Calculated properties

Within r²SCAN, ordered Ba3Mo0.5W0.5O6 (R-3, No. 148) is found to have a volume of 18.4 Å³ per atom.

Within PET-MAD-S 1.6 (machine-learned potential), ZrAuSn2 (P4/mmm) is found to have a lowest optical phonon at the zone centre (negative if imaginary) of 86.77 cm⁻¹.

Cr2 La2 O3 Se2 (I4/mmm, No. 139) was studied in r²SCAN (remark: not the ground state), where its formation energy equals -2.42 eV per atom.

Within r²SCAN, Au1 In5 S4 Se4 (P-42m, No. 111) (remark: without LO-TO splitting) is found to have a highest zone-center phonon of 319 cm⁻¹.